{"formula": "rhombohedral Ca2 Ge1 Ni1", "sg": "R3m", "xc": "r2SCAN+rVV10", "Ca 3d PDOS at E_F (states/eV/Ca atom)": 0.35, "Ni 3d PDOS at E_F (states/eV/Ni atom)": 0.55, "Ge 4s PDOS at E_F (states/eV/Ge atom)": 0.024, "Ge 4p PDOS at E_F (states/eV/Ge atom)": 0.64}
{"formula": "monoclinic Bi1 F8 Mo1 Na2", "sg": "P2/m", "xc": "HSE06 hybrid DFT", "calculated bandgap [eV]": 2.58}
{"formula": "hexagonal Co3 Cs2 S4", "sg": "P63/mmc", "xc": "r2SCAN meta-GGA", "enthalpy of formation [eV/atom]": -0.83}
{"formula": "triclinic Ag1 C1 Ca3", "sg": "P-1", "xc": "r2SCAN meta-GGA", "(ρλ)_max (worst transport axis) [×10⁻¹⁶ Ω m²]": 42.2}
{"formula": "monoclinic Ac2 In1 Mn1 O6", "sg": "C2/m", "xc": "HSE06 hybrid DFT", "calculated minimum direct energy gap [eV]": 2.91, "calculated band gap including spin-orbit coupling [eV]": 2.31}
{"formula": "cubic In5 Se8", "sg": "F-43m", "xc": "r2SCAN+rVV10", "plasma energy [eV]": 1.47, "root-mean-square Fermi velocity [×10⁵ m/s]": 1.60, "ρ_0λ product [×10⁻¹⁶ Ω m²]": 39.4, "current spin polarisation P [%]": -32}
{"formula": "orthorhombic F7 Sc1 V1", "sg": "Cmcm", "xc": "HSE06 hybrid DFT", "calculated minimum direct energy gap [eV]": 3.66}
{"formula": "orthorhombic As1 Au1 Te1", "sg": "Ima2", "xc": "r2SCAN+rVV10", "enthalpy of formation [eV/atom]": 0.02}